{"formula": "h-BN", "sg": "P63/mmc", "case": "vacancy of B, at the measured lattice, charge 0, spin 1/2, about C2v symmetry, nucleus: B with 3 N at 1.44 to 1.45 Å, 3.72 Å from the atom with the most spin, mean of 2 alike", "xc": "DFT-HSE06", "remark": "may be spin-contaminated; in a test radical the isotropic part was over 25% off the all-electron value", "boron-11 hyperfine tensor eigenvalue closest to zero [MHz]": 7.03, "¹¹B principal hyperfine component A2 (intermediate in magnitude) [MHz]": 7.55, "largest-magnitude principal value of the ¹¹B hyperfine tensor [MHz]": 11.4, "core-polarization contribution to the ¹¹B isotropic hyperfine coupling constant [MHz]": -0.62}
{"formula": "wurtzite AlN", "sg": "P63mc", "case": "B on Al's site next to Ga on Al's site, charge +1, spin 1/2, about C1 symmetry, nucleus: B with 3 N at 1.52 to 1.53 Å, part of the defect, 2.7 Å from the atom with the most spin", "xc": "DFT-HSE06", "remark": "in a test radical the isotropic part was over 25% off the all-electron value", "boron-11 hyperfine tensor eigenvalue closest to zero [MHz]": 0.75, "¹¹B principal hyperfine component A2 (intermediate in magnitude) [MHz]": -1.56, "largest-magnitude principal value of the ¹¹B hyperfine tensor [MHz]": -1.62, "core-polarization contribution to the ¹¹B isotropic hyperfine coupling constant [MHz]": 0.88}
{"formula": "diamond cubic Si", "case": "B_Si-Te_Si associate, charge 0, spin 1/2, about Cs symmetry, nucleus: B with 3 Si at 2.07 Å and 1 Te at 2.40 Å, part of the defect, 4.24 Å from the atom with the most spin", "xc": "DFT-HSE06", "remark": "the cell is far too small for this state; sensitive to the k-mesh; in a test radical the isotropic part was over 25% off the all-electron value", "boron-11 hyperfine tensor eigenvalue closest to zero [MHz]": -0.25, "¹¹B principal hyperfine component A2 (intermediate in magnitude) [MHz]": -0.26, "largest-magnitude principal value of the ¹¹B hyperfine tensor [MHz]": 7.24, "core-polarization contribution to the ¹¹B isotropic hyperfine coupling constant [MHz]": -3.28}